Calculations on a C atom (in C9H17N2O3Zr; bonded to H, 2 C and Zr; one of 5 alike) of the adsorbed product of the step O-Zr(C5H5)(NMe2)2* + O3 → O-Zr(C5H5)(NMe2)(NMeCH2-OOOH)* (earlier: ZrCp(NMe2)3 binds at O-H and loses NMe2 as HNMe2) on OH-terminated α-cristobalite SiO2(101) bearing 4.9 single Si–OH groups per square nanometer (surface coverage 0.61 nm⁻²) with r2SCAN on r2SCAN+rVV10 geometries (remark: the product may have lower forms) yield a ground-state q_Bader(C) of -0.21 e and a max–min spread in initial-state C 1s chemical shifts among like atoms of 0.23 eV.